* a-SiO2 surface terminated by 4.1 Si-CH3 nm⁻², reaction HfCp(NMe2)3 → Hf(C5H5)(NMe2)2* + NMe2* (opening one of the surface's Si-O bonds; HfCp(NMe2)3 = (cyclopentadienyl)tris(dimethylamido)hafnium), cell footprint 1.45 nm², gas pressure set to 10 Pa: transition-state theory on HSE06-D3(BJ)//r2SCAN+rVV10 (remark: r2SCAN+rVV10 missed its lab check on sticking probabilities; an unconfirmed saddle; may include the release of crowding strain; one patch of a glass that a learned potential made; the product can fall back, so it assumes a further step that takes 1 s; the slab may have a lower form; with estimated vibrations) base-10 logarithm of the per-site net rate in s⁻¹ at 150 °C, assuming no competing reactions -11.1, base-10 logarithm of the per-site net rate in s⁻¹ at 250 °C, assuming no competing reactions -12.1, base-10 logarithm of the per-site net rate in s⁻¹ at 350 °C, assuming no competing reactions -12.7, base-10 logarithm of the per-site net rate in s⁻¹ at 450 °C, assuming no competing reactions -13.1
* a-Si3N4 with an areal density of 4.3 per nm² for NH2 and 4.3 per nm² for NH, reaction Mo(C6H6)2 → Mo(C6H6)* + C6H6, cell footprint 1.16 nm², gas pressure set to 10 Pa: transition-state theory on r2SCAN+rVV10 (remark: this method missed its lab check on sticking probabilities; a lower path may exist; a structure isn't fully relaxed; its edge-sharing tetrahedra may be unusually reactive; one patch of a glass that a learned potential made; the saddle may be that of another motion; the slab has a lower form) base-10 logarithm of the per-site net rate in s⁻¹ at 150 °C, assuming no competing reactions -16.2, base-10 logarithm of the per-site net rate in s⁻¹ at 250 °C, assuming no competing reactions -13.2, base-10 logarithm of the per-site net rate in s⁻¹ at 350 °C, assuming no competing reactions -11.1, base-10 logarithm of the per-site net rate in s⁻¹ at 450 °C, assuming no competing reactions -9.6
* amorphous HfO2 surface with an OH density of 6.7 nm⁻², reaction C5H7O2* + H2 → Hacac + H* at a full inhibitor layer of acetylacetone (enol) (bound by Hacac + OH* → C5H7O2* + H2O; 3.3 per nm²), cell footprint 1.19 nm², gas pressure set to 10 Pa: transition-state theory on optB88-vdW//r2SCAN+rVV10 (remark: r2SCAN+rVV10 missed its lab check on layers' densities and losses; a lower path may exist; no saddle was found; one patch of a glass that a learned potential made; the loss may only thin the layer) base-10 logarithm of the per-site net rate in s⁻¹ at 150 °C, assuming no competing reactions -21.6, base-10 logarithm of the per-site net rate in s⁻¹ at 250 °C, assuming no competing reactions -15.7, base-10 logarithm of the per-site net rate in s⁻¹ at 350 °C, assuming no competing reactions -11.8, base-10 logarithm of the per-site net rate in s⁻¹ at 450 °C, assuming no competing reactions -9.0
* amorphous Al2O3 surface with an OH density of 7.2 nm⁻², reaction O-H* + Ru(EtCp)(NC4H4) → O-Ru(EtCp)* + pyrrole (Ru(EtCp)(NC4H4) = (ethylcyclopentadienyl)(pyrrolyl)ruthenium), cell footprint 1.11 nm², gas pressure set to 10 Pa: transition-state theory on ωB97M-V//r2SCAN+rVV10 (remark: r2SCAN+rVV10 missed its lab check on sticking probabilities; a lower path may exist; one patch of a glass that a learned potential made; the slab has a lower form) base-10 logarithm of the per-site net rate in s⁻¹ at 150 °C, assuming no competing reactions -10.7, base-10 logarithm of the per-site net rate in s⁻¹ at 250 °C, assuming no competing reactions -6.0, base-10 logarithm of the per-site net rate in s⁻¹ at 350 °C, assuming no competing reactions -2.8, base-10 logarithm of the per-site net rate in s⁻¹ at 450 °C, assuming no competing reactions -1.8
* bare Ru(0001) surface, reaction HfCp(NMe2)3 → C11H22HfN3* + H* (by C-H scission; HfCp(NMe2)3 = (cyclopentadienyl)tris(dimethylamido)hafnium) at a full inhibitor layer of acetic acid (bound by AcOH → C2H3O2* + ½ H2; 7.6 per nm²), cell footprint 1.57 nm², gas pressure set to 10 Pa: transition-state theory on rev-vdW-DF2//r2SCAN+rVV10 (remark: not checked against measurements; from a constrained structure, not a true saddle; the final products' energy is unknown; the inhibitors move aside, over an unknown barrier; with estimated vibrations) base-10 logarithm of the per-site net rate in s⁻¹ at 150 °C, assuming no competing reactions -55.9, base-10 logarithm of the per-site net rate in s⁻¹ at 250 °C, assuming no competing reactions -46.5, base-10 logarithm of the per-site net rate in s⁻¹ at 350 °C, assuming no competing reactions -40.2
* bare Mo(110), reaction MoO2Cl2 → MoO2Cl* + Cl* at a full inhibitor layer of bis(dimethylamino)dimethylsilane (bound by SiMe2(NMe2)2 → SiC6H17N2* + ½ H2; 2.0 per nm²), less one molecule per cell,, 1.54 nm² cell, gas at 10 Pa: transition-state theory on r2SCAN+rVV10 (remark: not checked against measurements; an upper limit; with estimated vibrations) base-10 logarithm of the per-site net rate in s⁻¹ at 250 °C, assuming no competing reactions 4.2, base-10 logarithm of the per-site net rate in s⁻¹ at 400 °C, assuming no competing reactions 4.2, base-10 logarithm of the per-site net rate in s⁻¹ at 550 °C, assuming no competing reactions 4.1
* bare Cu(111), reaction MoO2Cl2 → MoO2Cl* + Cl* at a full inhibitor layer of acetylacetone (enol) (bound by Hacac → C5H7O2* + ½ H2; 2.7 per nm²), 1.48 nm² cell, gas at 10 Pa: transition-state theory on optB88-vdW//r2SCAN+rVV10 (remark: not checked against measurements; from a constrained structure, not a true saddle; the adsorbed precursor is ionized, so this holds only at about one per cell; the inhibitors move aside, over an unknown barrier; the product can fall back, so it assumes a further step that takes 1 s; the top may be a constrained point on the way into the layer; with estimated vibrations) base-10 logarithm of the per-site net rate in s⁻¹ at 250 °C, assuming no competing reactions 0.6, base-10 logarithm of the per-site net rate in s⁻¹ at 400 °C, assuming no competing reactions -2.4, base-10 logarithm of the per-site net rate in s⁻¹ at 550 °C, assuming no competing reactions -4.3
* clean TiN(100) surface, reaction Hf(NMe2)4 → C8H23HfN4* + H* (by C-H scission, with the H going to the surface's N; Hf(NMe2)4 = tetrakis(dimethylamido)hafnium), cell footprint 1.16 nm², gas pressure set to 10 Pa: transition-state theory on rev-vdW-DF2//r2SCAN+rVV10 (remark: this method missed its lab check on sticking probabilities; crowded by its periodic images; the product can fall back, so it assumes a further step that takes 1 s; with estimated vibrations) base-10 logarithm of the per-site net rate in s⁻¹ at 150 °C, assuming no competing reactions -13.8, base-10 logarithm of the per-site net rate in s⁻¹ at 250 °C, assuming no competing reactions -11.5, base-10 logarithm of the per-site net rate in s⁻¹ at 350 °C, assuming no competing reactions -10.2, base-10 logarithm of the per-site net rate in s⁻¹ at 450 °C, assuming no competing reactions -11.5
* OH-terminated a-WO3 (4.1 OH/nm²) as a model for tungsten native oxide, reaction O-H* + Ru(EtCp)2 → O-Ru(EtCp)* + EtCpH (Ru(EtCp)2 = bis(ethylcyclopentadienyl)ruthenium) at a full inhibitor layer of acetic acid (bound by AcOH + OH* → C2H3O2* + H2O; 3.4 per nm²), cell footprint 1.46 nm², gas pressure set to 10 Pa: transition-state theory on HSE06-D3(BJ)//r2SCAN+rVV10 (remark: not checked against measurements; from a constrained structure, not a true saddle; its electronic state is in doubt; one patch of a glass that a learned potential made; with estimated vibrations) base-10 logarithm of the per-site net rate in s⁻¹ at 150 °C, assuming no competing reactions -32.9, base-10 logarithm of the per-site net rate in s⁻¹ at 250 °C, assuming no competing reactions -26.8, base-10 logarithm of the per-site net rate in s⁻¹ at 350 °C, assuming no competing reactions -22.7
* H-terminated Si(110) (one H per top-layer Si atom), reaction Si-H* + SiH3Me → Si-SiH2Me* + H2 (SiH3Me = methylsilane), cell footprint 1.25 nm², gas pressure set to 10 Pa: transition-state theory on ωB97M-V//r2SCAN+rVV10 (remark: r2SCAN+rVV10 missed its lab check on sticking probabilities; a lower path may exist) base-10 logarithm of the per-site net rate in s⁻¹ at 150 °C, assuming no competing reactions -29.3, base-10 logarithm of the per-site net rate in s⁻¹ at 250 °C, assuming no competing reactions -23.4, base-10 logarithm of the per-site net rate in s⁻¹ at 350 °C, assuming no competing reactions -19.3, base-10 logarithm of the per-site net rate in s⁻¹ at 450 °C, assuming no competing reactions -16.4
* 4H-SiC(0001) with 1 ML of H (one atop each surface Si), reaction Si-H* + aniline → Si-NHPh* + H2, cell footprint 0.98 nm², gas pressure set to 10 Pa: transition-state theory on r2SCAN+rVV10 (remark: this method missed its lab check on sticking probabilities; on the hexagonally stacked one of this polytype's two terraces) base-10 logarithm of the per-site net rate in s⁻¹ at 150 °C, assuming no competing reactions -19.6, base-10 logarithm of the per-site net rate in s⁻¹ at 250 °C, assuming no competing reactions -16.1, base-10 logarithm of the per-site net rate in s⁻¹ at 350 °C, assuming no competing reactions -13.6, base-10 logarithm of the per-site net rate in s⁻¹ at 450 °C, assuming no competing reactions -11.8